First-principles data

r2SCAN gives an interstitial N2 molecule in a-GaZnO with Ga:Zn = 1:1 (defect charge 0, in molecular form as N2, without metal–nitrogen bonding) (remark: a learned potential made the glass) a N-N bond length of 1.095 Å, a highest harmonic wavenumber of the defect's atoms, with the host held of 2379 cm-1 and a mean Bader charge of that N of -0.04 e. r2SCAN predicts that an interstitial N2 molecule in amorphous In-Ga-Zn oxide (In:Ga:Zn = 1:1:4) (charge 0, as an N2 molecule, with N bonded to Zn at 2.34 Å, and N bonded to no metal) (remark: a learned potential made the glass) has a N-N bond length of 1.095 Å, a highest harmonic wavenumber of the defect's atoms, with the host held of 2375 cm-1 and a mean Bader charge of that N of -0.04 e.